{"compound": "Mo(110) surface with a 1/2 ML (2×1) oxygen overlayer in threefold sites", "system": "C atom (bonded to 3 H and N; one of 4 alike) of intact adsorbed SiMe2(NMe2)2, coverage 0.89 × 10¹⁴ cm⁻²", "method": "r2SCAN ΔSCF on r2SCAN+rVV10 geometries", "remark": "its lab check passed, but had no case like this", "core-level C 1s binding energy (from the Fermi level, calibrated to one measured line) [eV]": 285.33}
{"compound": "low quartz (SiO2)", "system": "nitrogen substituting for oxygen, charge +1, spin 1, about C1 symmetry, nucleus: Si with 3 O at 1.58 to 1.59 Å and 1 N at 1.81 Å, 1.81 Å from the atom with the most spin", "method": "DFT-HSE06", "remark": "HSE06, which gave the structure, may spread the hole too far", "net spin on the atom (in its Voronoi cell) [electrons]": -0.007, "net s spin on the atom (in its PAW sphere) [electrons]": -0.005, "net p spin on the atom (in its PAW sphere) [electrons]": -0.014, "net d spin on the atom (in its PAW sphere) [electrons]": -0.001}
{"compound": "Ca-substituted InGaZnO4 (R3m, 25% of the Zn sublattice, 3.1×10²¹ cm⁻³)", "system": "layered Ga/Zn ordering, periodically repeated neutral impurities, r2SCAN lattice of the pure host crystal, spin-orbit coupling not included", "method": "HSE06 on r2SCAN geometries", "remark": "not checked against measurements", "number of free carriers per dopant in the host's bands": 0.00, "computed band gap of the undoped host [eV]": 2.996, "computed gap between the doped cell's filled and empty bands (at the sampled k-points) [eV]": 3.373}
{"compound": "wurtzite Al0.67Sc0.33N with 8.33% B on the cation sublattice", "system": "(0001)-oriented film at -1% biaxial strain, single Al28Sc16B4N48 special quasirandom structure, monodomain", "method": "DFT-r2SCAN", "remark": "the same calculation in r2SCAN+rVV10 missed its lab check", "piezoelectric constant d33,f of a clamped film (along its normal) [pm/V]": 8.32}
{"compound": "amorphous InGaZnO4 (cooled at 270 K/ps)", "system": "O atom (bonded to 1 In, 1 Ga and 1 Zn; 2.69 Å from the defect) at an O vacancy holding one H (charge -1; as H on metal; the missing O was bonded to 1 In, 1 Ga and 2 Zn; nearest metals Ga at 1.9 Å, Zn at 2.1 Å, In at 2.3 Å, Ga at 2.4 Å and Zn at 2.5 Å)", "method": "HSE06 on r2SCAN geometries", "remark": "such values missed their lab check; a learned potential made the glass; metals trap two of the electrons, and in HSE06 such forms are almost never as stable as charge +1", "quadrupole coupling C_Q of ¹⁷O [MHz]": 5.45}
{"compound": "clean silicon (001) 2×1 surface under an equibiaxial in-plane strain of −1.5%", "system": "reaction Si2H6(g) → Si2H5* + H* (dissociative adsorption) at the two atoms of one dimer (bare Si and bare Si), periodic surface cell, 2.29 nm²", "method": "HSE06-D3(BJ)//r2SCAN+rVV10", "remark": "not checked against measurements", "adsorption energy before reaction (negative if bound) [eV]": -0.84, "reaction energy (from the separated reactants to the product) [eV]": -2.68}
{"compound": "aqueous cleavage of the Ge-H bond of GeH(GeH3)2-H (a cluster model of germanium) by OH⁻ with N(CH3)4⁺", "system": "3 additional explicit water molecules, 1 M preassociated etchant, direct pathway without adduct formation", "method": "ωB97M-V/SMD//B3LYP-D4", "remark": "this method missed its lab check; in ωB97M-V/SMD it lies below a neighboring minimum, so is no barrier from that side", "Gibbs energy of the second transition state relative to the separated reactants (H transfer, 25 °C) [kJ/mol]": 108.3}
{"compound": "C2H4 adsorbed on Ru(0001)", "method": "detailed balance with unit sticking on optB88-vdW//rev-vdW-DF2", "remark": "the same calculation in rev-vdW-DF2 missed its lab check on binding energies", "log10 of the desorption rate constant in s⁻¹ (200 °C)": 3.3, "log10 of the desorption rate constant in s⁻¹ (300 °C)": 5.6, "log10 of the desorption rate constant in s⁻¹ (400 °C)": 7.3}
{"compound": "Si40O40N18C10H14 model of amorphous SiOCN with 11 at.% hydrogen", "system": "one triplet O2 molecule, at one cell's bottleneck, in a ring of 8 Si, 1 C, 2 N and 5 O atoms, centred 2.12 Å from the nearest atom of the undisturbed glass, closest contact O to H 2.27 Å", "method": "rev-vdW-DF2 on r2SCAN+rVV10 geometries", "remark": "not checked against measurements; the glass is a bond-switching model; the search can miss sites where the gas takes an electron or reacts", "barrier to permeation (highest point of the easiest path through the glass, relative to the free gas) [eV]": 0.21, "barrier to diffusion (highest point of the easiest path through the glass, relative to the lowest site) [eV]": 0.48}
{"compound": "dissociative electron attachment to gas-phase C2H5F yielding F⁻ and C2H5", "system": "parent molecule: fluoroethane", "method": "ωB97M-V//ωB97X-D3(BJ)", "remark": "not checked against measurements", "thermochemical threshold energy at 0 K [eV]": 1.49}
{"compound": "P21/c Hf0.5Zr0.5O2", "system": "Hf16Zr16O64 SQS supercell, one configuration, matched to the polar phase's (011) plane at +3% biaxial strain, own lowest-energy orientation", "method": "r2SCAN+rVV10", "density [g/cm³]": 8.279, "effective polar phonon frequency [cm-1]": 332}
{"compound": "hydrated C6H12NO4⁻ ion in solution", "system": "singlet, protonated at alcohol O ×2; ligand, in any protonation state: bicinate", "method": "B3LYP-D4/C-PCM with no outer waters", "highest harmonic wavenumber [cm-1]": 3458}
{"compound": "reaction Cu(dmap)2* → Cu(CH3N(CH3)CH2CH(CH2)O)(dmap)* + H* on Al-terminated θ-CuAl2(001)", "system": "dmap: 1-dimethylamino-2-propoxide", "method": "harmonic transition-state theory on r2SCAN+rVV10//rev-vdW-DF2", "remark": "the same calculation in rev-vdW-DF2 missed its lab check on barriers", "log10 of the forward rate constant in s⁻¹ (200 °C)": -1.4, "log10 of the forward rate constant in s⁻¹ (300 °C)": 1.0, "log10 of the forward rate constant in s⁻¹ (400 °C)": 2.8, "log10 of the reaction probability per collision from the gas (300 °C)": 0.0}
{"compound": "orthorhombic Ta3N5", "system": "molybdenum substituting for tantalum, Wyckoff position 8f, coordinated by 6 N at 2.09 Å on average", "method": "DFT-HSE06", "remark": "less sure for a partly filled d or f shell", "transition level above valence band (+1/0) [eV]": 1.67, "transition level below conduction band (+1/0) [eV]": 0.61, "transition level above valence band (0/-1) [eV]": 1.95, "transition level below conduction band (0/-1) [eV]": 0.32}
{"compound": "aqueous cleavage of the Si-N bond of SiCl(OH)2-NHSiH3 (a cluster model of nitride with leftover Cl) by H3PO4", "system": "3 additional explicit water molecules, 1 M etchant, associative mechanism", "method": "LC-ωPBE-D3(BJ)/SMD//B3LYP-D4", "remark": "this method missed its lab check; the change with temperature is unreliable; ωB97M-V's Si-N barriers are far below those from measured etch rates", "log10 of the Eyring rate per bond in s⁻¹ (80 °C, 1 mol/L of etchant)": 4.9, "log10 of the Eyring rate per bond in s⁻¹ (160 °C, 1 mol/L of etchant)": 4.4}
{"compound": "substitutional S on one Si site 4.4 Å below the Si-terminated C54-TiSi2(111) surface", "system": "c > b > a cell setting", "method": "rev-vdW-DF2", "remark": "the clean surface is partly reconstructed", "height of S above the clean surface's top atoms [Å]": -4.38, "displacement of S from the lattice site [Å]": 0.04, "distance from S to the nearest Ti [Å]": 2.48, "distance from S to the nearest Si [Å]": 2.59, "Bader charge of S [e]": -1.08, "largest displacement of a host atom [Å]": 0.16}